Simulation summary

We ran r2SCAN, harmonic on Sc3AlO6 [R-3] and found that its lowest optical phonon at Γ (negative if imaginary) by r2SCAN is 175 cm⁻¹, its highest phonon at Γ without the LO shift by r2SCAN is 709 cm⁻¹, its lowest phonon among the waves that double the cell (negative if imaginary) by r2SCAN is 120 cm⁻¹, its most imaginary phonon (negative, or 0 if there is none) by r2SCAN is 0 cm⁻¹, its top of the phonon spectrum by r2SCAN is 762 cm⁻¹ and its mean phonon frequency by r2SCAN is 407 cm⁻¹.